Calculated properties

At the BEEF-vdW on rev-vdW-DF2 geometries level, an ordered monolayer of the phosphonic acid C12H27O3P (R-PO(OH)2 → RPO3* + H2, R = dodecyl) on unmodified ruthenium (0001) (coverage 4.54 molecules nm⁻², 2 per surface cell) (remark: not checked against measurements) shows an energy of reaction per attached molecule starting from the unfunctionalised substrate and the gas (negative if downhill) of -2.14 eV and a work function of the bare surface of 5.23 eV. According to PBEsol on HSE06 geometries, the (Mg_Zn + V_Zn) complex in OZn (charge +1, spin 3/2, about Cs symmetry, nucleus: Zn with 4 O at 1.94 to 2.01 Å, 3.97 Å from the atom with the most spin, mean of 2 alike) has a ⁶⁷Zn quadrupolar coupling constant CQ of 11.5 MHz and a Voronoi atomic spin population ρ of 0.017 electrons. According to r2SCAN+rVV10, wurtzite AlN with Sc on 33.3% of the cation sites, with the dopants filling whole columns along c (stress-free, Al32Sc16N48 cell) has a density (ρ) of 3.388 g cm⁻³, an effective IR-active phonon frequency for E ⊥ c of 616 cm^-1 and an effective frequency of polar phonons polarized along c of 496 cm^-1. According to r2SCAN with HSE06 band edges + a polaron self-interaction correction, Zr on Ta's site in ferroelectric LiTaO3 (R3c) (remark: such peaks were too low in GaN; this method missed its lab check on levels) has a photoluminescence peak energy for radiative recombination of a conduction-band electron with the defect in charge state 0 of 3.01 eV. According to r2SCAN+rVV10, a restructured fluorinated (-111)-oriented monoclinic ZrO2 surface with F, after exchanging 1.5 × 10¹⁴ O atoms/cm² for 2 F apiece (lateral cell area of 1.33 nm²) (remark: a rebuilt layer, which a real surface needn't reach) has a total number of ruptured back bonds in the cell of 6. According to harmonic transition-state theory on r2SCAN+rVV10//rev-vdW-DF2, Al(CH3)Cl(a) → Al(CH3)(a) + Cl(a) on the Cu(111) facet (remark: the same calculation in rev-vdW-DF2 missed its lab check on barriers; the saddle has no imaginary mode on a rigid slab) has a base-10 logarithm of the forward reaction rate constant in s⁻¹ at 200 °C of 10.3, a base-10 logarithm of the forward reaction rate constant in s⁻¹ at 300 °C of 10.7, a base-10 logarithm of the forward reaction rate constant in s⁻¹ at 400 °C of 10.9 and a log10 kb (s⁻¹ per site, unit coverages) at 300 °C of 11.4. At the HSE06 + transition-state theory with a kT/h prefactor level, a near-interface Ge dangling bond with two Si and one Ge back-bonds at SiO2 on strain-relaxed Si0.75Ge0.25(001) (0.9 Å into the Si0.75Ge0.25 from interface 1, total charge 0, reaction: Ge• + H2 → Ge-H + H) (remark: one path at one site in one model; the released atom ends up bonded, not free; an end point may not be fully relaxed; this method missed its lab check) shows a base-10 logarithm of the zero-point-corrected forward rate in s⁻¹ at 125 °C of -1.6, a base-10 logarithm of the zero-point-corrected forward rate in s⁻¹ at 400 °C of 4.6, a decadic logarithm of the ZPVE-corrected rate constant of the reverse reaction in s⁻¹ at 125 °C of 8.2 and a decadic logarithm of the ZPVE-corrected rate constant of the reverse reaction in s⁻¹ at 400 °C of 10.4. At the transition-state theory on ωB97M(2)//PBE0-D3(BJ) level, the gas-phase reaction WCp2H2 + HF → WCpH2F + CpH (remark: not checked against measurements; the barrier from the reactants' complex may be much higher) shows a log10(k_obs/s⁻¹) under pseudo-first-order conditions, 100 Pa co-reactant, 200 °C of -14.4, a log10(k_obs/s⁻¹) under pseudo-first-order conditions, 100 Pa co-reactant, 300 °C of -11.3 and a log10(k_obs/s⁻¹) under pseudo-first-order conditions, 100 Pa co-reactant, 400 °C of -9.2. According to r2SCAN+rVV10, the reaction O-H* + TiI4 → O-TiI3* + HI on non-crystalline SiO2 with 4.1 surface OH groups per square nanometer (lateral cell area: 1.45 nm²) (remark: one patch of a glass that a learned potential made; the slab has a lower form) has a d_Ti-O (new bond, product state) of 1.76 Å. According to ωB97M-V//ωB97X-D3(BJ), gaseous InMeBr2 (name: dibromo(methyl)indium) (remark: not checked against measurements) has an IP_vert of 10.21 eV, an adiabatic ionisation potential (AIP) of 9.54 eV, an E(neutral) − E(anion) with both at the neutral equilibrium geometry of 0.26 eV, an adiabatic electron affinity Eea of 1.66 eV and a vertical detachment energy of the anion of 2.65 eV. According to a collision-limit estimate on PBE0-D3(BJ), the gas-phase reaction InH2(NMe2) → InH(NMe2) + H (remark: not checked against measurements) has an upper bound on log10(k∞/s⁻¹) at 200 °C of -15.0, an upper bound on log10(k∞/s⁻¹) at 300 °C of -9.4 and an upper bound on log10(k∞/s⁻¹) at 400 °C of -5.5. At the HSE06 (relaxed in HSE06) level, interstitial O in amorphous Ga2O3 (at a site where it rests at charge 0 as a peroxide ion, with O bonded to Ga at 1.97 Å, Ga at 1.98 Å, and O bonded to Ga at 1.94 Å, Ga at 1.95 Å) (remark: a learned potential made the glass; not checked against measurements, and a related check on crystals missed; one site in one model) shows an Ec − ε(0/-) of 1.29 eV, an Ec − ε(-/2-) of 1.89 eV, an ε(0/2-) − Ev of 2.02 eV, an ε(0/-) − Ev of 2.32 eV and an ε(-/2-) − Ev of 1.73 eV. At the r2SCAN level, a Zn atom (bonded to 4 O at 1.94 to 2.04 Å) in In-Ga-Zn oxide (amorphous, 3:1:2 metal atomic ratio) (sample 4, generated by quenching, no defect introduced) (remark: such values missed their lab check; a learned potential made the glass) shows a ⁶⁷Zn quadrupolar coupling constant C_Q of 14.9 MHz and an asymmetry ηQ of the quadrupole coupling tensor of 0.79. According to r2SCAN, polar orthorhombic (Pca21) Hf0.5Zr0.5O2 with Cd on 9.38% of the cation sites and compensating vacancies on 4.69% of the O sites (unstressed, disorder represented by a single Zr15Hf14Cd3O61 quasirandom cell) (remark: not checked against measurements; the polar phase is strongly distorted; a more distorted form of the stress-free polar phase is lower) has a one third of the trace of the optical dielectric tensor of 4.77. At the optB88-vdW//rev-vdW-DF2 level, an adlayer of atomic O on Si-terminated NiSi2(111) (1.15 nm² cell) (remark: not checked against measurements; the surface itself rearranges; at best metastable in rev-vdW-DF2; lies above a mixture of thinner and denser layers in rev-vdW-DF2; may be far too high, as forms that rebuild the surface were set aside) shows a ΔEf per adsorbate at 12.2 nm^-2 vs. O2(g), mean of -2.84 eV. According to harmonic transition-state theory on rev-vdW-DF2, the reaction Ni(tmeda)* + O* → Ni(CH3N(CH3)CH2CHN(CH3)CH3)* + OH* on Ni(111) (tmeda: tetramethylethylenediamine) (remark: this method missed its lab check on barriers; a lower minimum lies just before the saddle) has a common logarithm of the rate constant of the forward reaction in s⁻¹ per site, at 200 °C and unit coverages of -3.4, a common logarithm of the rate constant of the forward reaction in s⁻¹ per site, at 300 °C and unit coverages of -0.5 and a common logarithm of the rate constant of the forward reaction in s⁻¹ per site, at 400 °C and unit coverages of 1.5. According to r2SCAN+rVV10//rev-vdW-DF2, the step CoH(PF3)4* + H* → Co(PF3)4* + H2* on CoSi2(111) with Si termination (remark: the same calculation in rev-vdW-DF2 missed its lab check; probably too high; only an estimate, as no saddle converged) has an ETS − EIS, with the reactants adsorbed separately as the initial state of 1.87 eV. According to r2SCAN+rVV10, Sn:ZrO2, tetragonal P42/nmc, 6.25% cation-site substitution with 3.12% O-site vacancies that are not charge-compensated (unstressed, disorder represented by a single Zr30Sn2O62 quasirandom cell) (remark: not checked against measurements) has a polycrystalline bulk modulus in the Hill approximation of 182 GPa and a G_VRH of 60 GPa. According to PBE0-D3(BJ)//ωB97X-D3(BJ), the gas-phase dissociative ionization e⁻ + Cu(OEt) → Cu⁺ + OEt + 2 e⁻ (remark: not checked against measurements; a structure keeps a stray imaginary mode) has a thermochemical threshold at 0 K of 10.25 eV. At the BEEF-vdW on rescaled rev-vdW-DF2 geometries level, atomic Cl on the Ir(100) surface (1.7 Cl atoms/nm², most stable site) (remark: the same calculation in rev-vdW-DF2 missed its lab check on pure metals; the real surface reconstructs, unlike this one) shows an adsorption energy (Cl taken from gaseous HCl minus ½ H2, negative if exothermic) of -1.02 eV. At the rev-vdW-DF2 level, the reaction MoCl4(g) + N2H4(g) → Mo(s) + N2(g) + 4 HCl(g) (remark: this method missed its lab check, putting depositions too far uphill) shows a ΔE_elec of reaction of 0.26 eV, a reaction free energy at 200 °C with each gas at 1 bar of -1.98 eV, a reaction free energy at 300 °C with each gas at 1 bar of -2.36 eV and a reaction free energy at 400 °C with each gas at 1 bar of -2.73 eV. According to r2SCAN-D4//ωB97X-D3(BJ), the gas-phase dissociative ionization e⁻ + AlMe(OSiH3) → Al(OSiH3) + CH3⁺ + 2 e⁻ (remark: not checked against measurements) has a thermochemical threshold at 0 K of 11.66 eV. At the r2SCAN+rVV10 on rev-vdW-DF2 geometries level, an ordered monolayer of the thiol C12H26S (R-SH → RS* + H*, R = dodecyl, H* on a surface anion) on pristine (10-10) face of GaN (coverage 3.04 molecules nm⁻², 1 per surface cell) (remark: not checked against measurements) shows an energy of reaction per attached molecule starting from the unfunctionalised substrate and the gas (negative if downhill) of -3.85 eV. According to rev-vdW-DF2, a layer of atomic H on the Si-terminated tetragonal MoSi2(112) surface (9.7 H/nm²) (remark: this method missed its lab check on pure metals) has a mean adsorption energy per H atom (H taken from gaseous ½ H2, negative if exothermic) of -0.36 eV. At the r2SCAN level, an O atom (bonded to 3 Ga; 3.71 Å from the defect) at an O vacancy (charge 0; the missing O was bonded to 3 Ga; nearest metals Ga at 1.5 Å, Ga at 1.6 Å, Ga at 2.2 Å, Ga at 3.5 Å and Ga at 3.9 Å) in a-InGaO (In:Ga = 1:5) (remark: not checked against measurements; a learned potential made the glass; with the core hole its sign may differ) shows an initial-state O 1s core-level binding energy shift relative to the O average in the defect-free film of 1.00 eV and a ΔEB(O 1s, initial state) with respect to the same site in the defect-free cell of -0.01 eV. At the r2SCAN ΔSCF on r2SCAN+rVV10 geometries level, a C atom (in C2H3O2; bonded to 2 O and C) of reacted acetic acid (split into C2H3O2 (on Hf) and H (on O)) on amorphous HfO2 with 6.7 F per nm² (coverage 0.84 per nm²) (remark: not checked against measurements; one small patch, and a learned potential made the glass; the surface is metastable, as it has a lower form; other products may be lower; less sure, as electrons probably drifted into a level that the hole pulls down) shows a C 1s binding energy shift relative to C bonded to 2 O and C in gas-phase AcOH of -0.54 eV and a final-state contribution to the C 1s core-level shift relative to C bonded to 2 O and C in gas-phase AcOH of -1.84 eV. At the r2SCAN on r2SCAN+rVV10 geometries level, a surface Ti atom (bonded to 3 O, and to 2 F and N of the adsorbate; 0.9 Å above the adsorbate-free surface's top heavy atom) beside reacted NF3 (split into F2N (on Ti) and F (on Ti)) on O-terminated TiN(111) (1 ML of O on the sites of the next N layer, with H on one third of the O atoms) (at a coverage of 1.08/nm²) (remark: an idealized termination; other products may be lower) shows a Q_Bader of Ti (ground state) of 2.25 e and a Bader charge on Ti in the core-hole state, including the charge of the hole of 1.89 e. According to rev-vdW-DF2, N adsorbed on Al-terminated Al3Ta(110) (most favorable site, 1.4 N atoms nm⁻²) has a maximal displacement magnitude among host atoms of 0.23 Å and a deformation energy E_def of the host lattice of 0.44 eV. At the optB88-vdW//rev-vdW-DF2 level, SiF2I adsorbed on Si-terminated ZrSi2(021) (axes c < a < b) (remark: the same calculation in rev-vdW-DF2 missed its lab check) shows a ΔE_form (ref. HF(g), SiH4(g), HI(g), H2(g)) of -4.33 eV. According to transition-state theory on HSE06-D3(BJ)//r2SCAN+rVV10, the reaction Mo(C6H6)2 → Mo(C6H6)* + C6H6 on amorphous WO3 with an OH density of 4.1 nm⁻², as a model of native W oxide (in-plane cell area 1.46 nm², pressure of the gas 10 Pa) (remark: r2SCAN+rVV10 missed its lab check on sticking probabilities; a lower path may exist; a structure isn't fully relaxed; an electron probably moves on adsorption; an upper limit; from a constrained structure, not a true saddle; its electronic state is in doubt; may be too low, as electrons probably enter the slab's coarsely sampled conduction band; one patch of a glass that a learned potential made; the adsorbed molecule is an ion; with estimated vibrations) has a log10 of the net rate per site in s⁻¹ at 150 °C, for this reaction in the absence of competing ones of -4.6, a log10 of the net rate per site in s⁻¹ at 250 °C, for this reaction in the absence of competing ones of -1.8, a log10 of the net rate per site in s⁻¹ at 350 °C, for this reaction in the absence of competing ones of -1.3 and a log10 of the net rate per site in s⁻¹ at 450 °C, for this reaction in the absence of competing ones of -1.1. At the ωB97X-D3(BJ) level, the transition state of the gas-phase ligand metathesis of SnCl4 with SiH2I2 yielding SnCl3I and SiH2ClI (on the singlet potential energy surface) shows a magnitude of ν_imag of 135 cm^-1 and a q_Hirshfeld (first reactant fragment) of -0.15 e. At the scalar-relativistic PBE0 level, the Rb–Ba pair (neutral atoms, isolated) (state: lowest found, energy reference: free atoms) (remark: not checked against measurements) shows a potential energy of interaction with the atoms 1.4 Å apart of 68.76 eV, a potential energy of interaction with the atoms 1.5 Å apart of 49.92 eV, a potential energy of interaction with the atoms 1.6 Å apart of 36.26 eV, a potential energy of interaction with the atoms 1.8 Å apart of 19.57 eV, a potential energy of interaction with the atoms 2 Å apart of 10.86 eV and a potential energy of interaction with the atoms 2.2 Å apart of 6.071 eV.